{"formula": "AlNb2", "sg": "P63/mmc", "case": "neutral Al-on-Nb antisite (11-fold site), 36-atom cell, Nb-rich", "xc": "DFT (PBEsol)", "formation energy [eV]": 0.6}
{"formula": "CdLaCsN2", "sg": "Cmc21", "case": "(1 0 0)-oriented surface, 3.7 Å film", "xc": "DFT (PBEsol)", "E_surf [J/m²]": 0.4}
{"formula": "ordered Ta0.5Nb0.5Co2", "sg": "F-43m", "case": "neutral Nb monovacancy, 24-atom cell", "xc": "DFT (PBEsol)", "remark": "doubtful", "net magnetic moment of the simulation cell (spin only) [Bohr magnetons]": 4.769, "maximum local spin moment [Bohr magnetons]": 0.395}
{"formula": "VN", "sg": "P63/mmc", "case": "S substituting for N, 25% S", "xc": "WC", "electronic density of states near the Fermi level (within about 0.4 eV) [states/eV per atom]": 0.605}
{"formula": "Cu2Co", "sg": "I4/mmm", "xc": "DFT (PBEsol)", "mean atomic volume [Å³ per atom]": 11}
{"formula": "MoSi4C5", "sg": "P3m1", "case": "neutral C antisite on the Si site (site 2 of 4), 40-atom cell", "xc": "DFT-LDA", "remark": "doubtful: the average over energy may be far from the value at the Fermi level itself, and can even change the other way", "electronic density of states near the Fermi level (within about 0.4 eV) [states/eV per atom]": 0.225}
{"formula": "ZnGeN2", "sg": "R3m", "xc": "DFT (PBE)", "ΔEf [eV/atom]": 0.0}
{"formula": "3C-SiC", "sg": "F-43m", "case": "(110) surface, 7.7 Å film, hydrogen-capped", "xc": "DFT (PBE)", "electron affinity χ [eV]": 3.0}